Within RPBE//rev-vdW-DF2, CHCHCHCHCH adsorbed on Si-terminated C49-TiSi2(021) (axes a < c < b) (remark: the same calculation in rev-vdW-DF2 missed its lab check) is found to have a formation energy relative to CH4(g) and H2(g) of 6.94 eV. two H trapped at one O vacancy in amorphous Ga–Zn–O with an Ga:Zn cation ratio of 5:1 (mean across sites, EF at CBM, reservoirs ½O2 and ½H2) was studied in r2SCAN (remark: a learned potential made the glass; not checked against measurements), where its formation energy at charge +2 equals 3.94 eV and its formation energy at charge 0 equals 4.15 eV. Within HISS, an N vacancy near the interface of Si3N4 on the polar faces of Al0.25Ga0.75N (interface 2, Al0.25Ga0.75N (000-1) (N face)/amorphous Si3N4, d = 3.7 Å into the Si3N4, site bonded to 3 Si atoms, Fermi level at the VBM of Al0.25Ga0.75N, against N2 molecules) (remark: one site in one model; not checked against measurements) is found to have a formation energy of the defect with charge q = +2 of -0.91 eV and a formation energy of the defect with charge q = +1 of -0.13 eV. F on O's site in amorphous In-Ga-Zn oxide (In:Ga:Zn = 1:4:1) (at an O site originally bonded to Ga at 1.83 Å, Ga at 1.87 Å, In at 2.25 Å, Fermi level at the conduction band minimum, against ½F2 and ½O2) was studied in DD-PBE0 (remark: a learned potential made the glass; not checked against measurements; one site in one model), where its formation energy at charge +1 equals 0.28 eV and its formation energy at charge -1 equals 0.62 eV.